First-principles data

Formula, Space group, Case, Method, Remark, Result
Sr2ScTaO6, P21/c, -, HSE06 hybrid DFT, -, computed minimum direct energy gap 5.18 eV; density 6.33 g/cm3; formation energy with respect to competing phases -67 meV atom⁻¹
CdI2-type Te2Ti, -, -, r2SCAN+rVV10, -, sliding barrier ΔE_slide 3.48 meV Å⁻²; sliding energy barrier (higher value if there are two interlayer gaps) 3.48 meV Å⁻²
Ag4Er3Sn4, "Immm, #71", (121) surface, r2SCAN meta-GGA, "on (121), with the saddle 0.07 eV below the gas", energy barrier for dissociating gaseous NH3 on the surface (r²SCAN) 0.00 eV
FeIr17Mg36, "P4/mmm, #123", -, r2SCAN meta-GGA, -, ΔHf -0.32 eV per atom
MgO72Sr11V24, "Pm, #6", -, r2SCAN meta-GGA, -, net magnetization 0.00 μB/atom
CaLaN4, "P4/mmm, #123", -, r2SCAN+rVV10, -, net magnetization 0.00 μB/atom
La7O48Sb8ScTi8, "P312, #149", -, r2SCAN meta-GGA, -, incompressibility 109 GPa
Mn2O5V, "Pnma, #62", -, r2SCAN+rVV10, -, ΔHf -2.31 eV per atom
Na24Er7YBr48, P-1, -, r2SCAN+rVV10, -, modulus of elasticity in shear 11 GPa; Young's modulus 27 GPa
CN2Ti4, "Cmcm, #63", -, r2SCAN+rVV10, -, cell volume per atom 10.5 Å³ per atom
AlB2-type B2Zr, -, (11-20) surface, r2SCAN meta-GGA, -, surface energy σ 3.58 J/m^2
GaSnSr, "P63/mmc, #194", -, r2SCAN meta-GGA, -, ΔHf -0.64 eV per atom